Mo2N (I41/amd), Y_Mo by RPBE on r2SCAN geometries (remark: not checked against measurements; the host's order may not be its lowest; the perfect host can distort, which makes this less sure; may not be converged with the cell's size) => dissolution energy of Y with elemental bulk Y and Mo as reference states -1.10 eV
amorphous W39Si23N38 with one added Zn atom, largest interstitial voids as initial sites, relaxed, arithmetic mean over sites by PBEsol on r2SCAN geometries (remark: not checked against measurements; a learned potential made the glass; an estimate, as the glass settled further at some sites; the glass settled further at some sites) => solution energy with bulk zinc as the reference state 0.03 eV
MoP (P-6m2), Pd_P by PBEsol on r2SCAN geometries (remark: not checked against measurements) => dissolution energy of Pd with elemental bulk Pd and P as reference states 3.25 eV
Sc2O3 with an amorphous structure, one Ne atom, most stable site in a single supercell, center 2.21 Å from the nearest unperturbed host atom, shortest guest–host distance d(Ne–Sc) = 2.28 Å by r2SCAN+rVV10 (remark: not checked against measurements; a learned potential made the glass) => insertion energy (from the gas phase, negative when bound) 1.05 eV, zero-point vibrational energy (ZPVE) correction to the solution energy 0.05 eV
Ta₄N₃ (I4/mmm), substitutional Au impurity at the N site, defect rock-salt structure with ordered vacancies, lowest of the crystallographically distinct sites by PBEsol on r2SCAN geometries (remark: not checked against measurements) => E_sol(Au) vs. bulk Au and N2 8.47 eV
Si3Ti5 (P63/mcm), La_Ti, energetically preferred site among the inequivalent ones by DFT (r2SCAN) (remark: not checked against measurements) => dissolution energy of La with elemental bulk La and Ti as reference states 2.52 eV
amorphous La2Hf2O7 with one added Al atom, charge state q = +3, electron chemical potential at midgap, average over the cells' most stable sites by PBEsol on r2SCAN geometries (remark: not checked against measurements; a learned potential made the glass) => solution energy with bulk aluminum as the reference state -3.14 eV, solution energy referenced to the isolated Al atom -6.95 eV
NV (P-6m2), Cd_i by RPBE on r2SCAN geometries (remark: not checked against measurements; a structure wasn't relaxed in its final electronic state; it pushes an atom of V off its site) => E_sol(Cd) vs. bulk Cd 15.16 eV
Si2W (I4/mmm), V_Si–S complex, S coordination: 5 W + 9 Si, incl. E_f of the Si vacancy, μ_S from S2(g), μ_Si from elemental Si by PBEsol on rescaled r2SCAN geometries (remark: not checked against measurements; vacancy energies converge slowly with the cell's size in this crystal) => solution energy without ZPE correction 1.04 eV, solution energy including r2SCAN zero-point energy 1.07 eV
MoSi2 (I4/mmm), V_Si–F complex, F with 1 Mo and 4 Si neighbors, incl. vacancy formation, μ_F from HF with H2 released, μ_Si from pure Si by r2SCAN+rVV10 on rescaled r2SCAN geometries (remark: not checked against measurements; vacancy energies converge slowly with the cell's size in this crystal) => solution energy without ZPE correction 3.36 eV, solution energy including r2SCAN zero-point energy 3.29 eV
TiC (Fm-3m), I trapped at a vacancy of Ti, I next to 6 C, including the vacancy's formation, I taken from HI with release of H2, removed Ti referred to the pure element by RPBE on rescaled r2SCAN geometries (remark: not checked against measurements) => solution energy without ZPE correction 9.93 eV, solution energy including r2SCAN zero-point energy 9.96 eV
NbSi2 (P6222), Y on Si's site, rich limits set by the pure elements or spontaneous vacancies, ignoring other compounds by RPBE on r2SCAN geometries (remark: not checked against measurements) => Y impurity formation energy in the Nb-rich limit, referenced to bulk Y 2.00 eV, Y impurity formation energy in the Si-rich limit, referenced to bulk Y 2.79 eV